Computed values

crystal  case  method  Mo-N bond length in the transition state (breaking bond) [Å]  magnitude of the TS imaginary frequency with the slab atoms held fixed [1/cm]  q_ads(TS), net Bader charge [e]  zero-point vibrational energy correction to the forward reaction barrier [eV]
the reaction MoCp(CO)2(NO)* → MoCp(CO)2* + NO* on Mo(321) precovered with 10.8 O per nm²  1.67 nm² cell  rev-vdW-DF2  2.81  44  -2.99  -0.04